Calculated properties

- bare (110) face of tungsten, inhibitor layer of 1,2-ethanedithiol (bound by ethanedithiol → C2H5S2* + ½ H2), 1.48 nm² surface unit cell, packing density 0.7 molecules/nm²: r2SCAN+rVV10 mean length of the S-W bonds to the surface 2.46 Å, mean Bader charge of a molecule's largest adsorbed fragment -0.86 e, change in the cell's dipole moment from the uninhibited surface (positive if its positive end points outward) 0.81 e Å
- α-cristobalite SiO2(101) slab with 4.9 Si-H terminations per nm² of surface, reaction Si-H* + Hf(MeCp)2Me(OMe) → Si-OMe* + HfH(MeCp)2Me (Hf(MeCp)2Me(OMe) = methoxo(methyl)bis(methylcyclopentadienyl)hafnium), A = 1.63 nm², P = 10 Pa: transition-state theory on optB88-vdW//r2SCAN+rVV10 (remark: r2SCAN+rVV10 missed its lab check on sticking probabilities; a lower path may exist) Arrhenius activation energy of the reaction from the adsorbed state (250 °C) 1.22 eV, log10 of the rate constant of the reaction from the adsorbed state in s⁻¹ (250 °C) -1.8, log10 of the reverse rate constant in s⁻¹ (250 °C) 2.4, log10 of the reaction probability per collision (250 °C) -12.9
- OH-terminated amorphous HfO2 (6.7 OH nm⁻²), trichloro(cyclopentadienyl)hafnium adsorbed on a full inhibitor layer of butanethiol (bound by BuSH + OH* → C4H9S* + H2O; 3.3 per nm²), less one molecule per cell,, 1.19 nm² of surface per supercell: transition-state theory on rev-vdW-DF2//r2SCAN+rVV10 (remark: not checked against measurements; one patch of a glass that a learned potential made; with estimated vibrations) Arrhenius activation energy of molecular desorption (250 °C) 1.31 eV, log10 of the rate constant of molecular desorption in s⁻¹ (150 °C) 2.8, log10 of the rate constant of molecular desorption in s⁻¹ (250 °C) 5.8, log10 of the rate constant of molecular desorption in s⁻¹ (350 °C) 7.8
- bare (111) face of copper, bis(ethylcyclopentadienyl)ruthenium adsorbed on a full inhibitor layer of butyl(dimethylamino)dimethylsilane (bound by SiMe2(nBu)(NMe2) → SiC8H20N* + ½ H2; 1.3 per nm²), less one molecule per cell,, A = 1.48 nm², P = 10 Pa: transition-state theory on rev-vdW-DF2//r2SCAN+rVV10 (remark: not checked against measurements; with estimated vibrations) log10 of the equilibrium fractional coverage by the intact molecule, ignoring reactions (250 °C) -6.1
- bare TiN(100), reaction CH3O3S* + H2 → MeSO3H + H* at a full inhibitor layer of methanesulfonic acid (bound by MeSO3H → CH3SO3* + ½ H2; 5.6 per nm²), 1.78 nm² cell: r2SCAN+rVV10 (remark: this method missed its lab check on layers' densities and losses) activation barrier (from the adsorbed state) 2.66 eV, transition-state energy (relative to the separated reactants) 2.60 eV, reaction energy (from the separated reactants to the adsorbed products) 2.10 eV, reaction energy (from the separated reactants to the separated products) 3.37 eV, desorption energy of the gaseous product 1.27 eV
- amorphous Si3N4 with 4.3 NH2 and 4.3 NH per nm², bis(ethylcyclopentadienyl)ruthenium adsorbed on a full inhibitor layer of phenol (bound by phenol → C6H5O* + H*; 1.7 per nm²), less one molecule per cell,, 1.16 nm² cell: transition-state theory on optB88-vdW//r2SCAN+rVV10 (remark: not checked against measurements; one patch of a glass that a learned potential made; the slab has a lower form; with estimated vibrations) Arrhenius activation energy of molecular desorption (250 °C) 1.39 eV, log10 of the rate constant of molecular desorption in s⁻¹ (150 °C) 1.7, log10 of the rate constant of molecular desorption in s⁻¹ (250 °C) 4.9, log10 of the rate constant of molecular desorption in s⁻¹ (350 °C) 7.0
- OH-terminated amorphous TiO2 (4.1 OH nm⁻²), reaction O-H* + Mo(C6H6)2 → O-Mo(C6H6)(C6H6·H)*, A = 1.46 nm², P = 10 Pa: transition-state theory on r2SCAN+rVV10 (remark: this method missed its lab check on sticking probabilities; a lower path may exist; an electron probably moves on adsorption; one patch of a glass that a learned potential made; the adsorbed molecule is an ion; the path was followed in a higher electronic state; with estimated vibrations) log10 of the prefactor of the reaction from the adsorbed state in s⁻¹ (250 °C) 13.1, log10 of the rate constant of the reaction from the adsorbed state in s⁻¹ (250 °C) -2.6
- bare (10-10) face of ruthenium, inhibitor layer of butanethiol (bound by BuSH → C4H9S* + ½ H2), 0.92 nm² surface unit cell, packing density 1.1 molecules/nm²: r2SCAN+rVV10 (remark: its electronic state is in doubt) mean length of the S-Ru bonds to the surface 2.35 Å, mean Bader charge of a molecule's largest adsorbed fragment -0.28 e, change in the cell's dipole moment from the uninhibited surface (positive if its positive end points outward) 0.41 e Å